With HSE06, we obtain for MgBAsO₄ [Pnma] a magnetic moment per atom of 0.00 μ_B/atom.
With r²SCAN+rVV10, we obtain for SrMg₂Sb₂ [P3̄m1] a largest eigenvalue of κ_lat (r2SCAN, phonon BTE, T = 300 K) of 8.27 W m-1 K-1.
With r²SCAN+U, we obtain for Ni₃MnO₄ [Pm3̄m] an atomic volume of 9.6 Å3/atom.
Calculations on SbTe [P3̄m1] with r²SCAN+rVV10 yield a bandwidth of hyperbolic dispersion of 0.00 eV, a C* of 3, a CIE L* of 88, a redness (a*) of 1, a yellowness (b*) of -3 and a flat-surface absorptance averaged over the solar spectrum of 32 %.
With r²SCAN+rVV10, we obtain for CsCu₂Cl₃ [Cmcm] an electron effective mass for density of states calculations of 0.44 m_0, a lightest principal electron mass of 0.45 m_0, a maximum directional electron effective mass of 0.45 m_0, an energy separation to the next conduction band at the CBM of 2.00 eV, a hole DOS mass of 4.96 m_0 and a smallest principal effective mass of holes of 5.16 m_0.
Calculations on ScFe₂Ir₅ [I4/mmm] with r2SCAN yield a maximum local magnetic moment of 3.13 μB, a saturation magnetisation μ_0M_s of 0.00 T, an abs(P(EF)) of 0.0 % and an energy gain of the FM state over the most stable alternative spin configuration of -113 meV per magnetic atom.
With r2SCAN, we obtain for CaMgC₆P [P3m1] a computed energy gap of 0.00 eV.
With r²SCAN+rVV10, we obtain for Na2BaO2 [P-3m1] an atomic volume of 16.6 Å3/atom.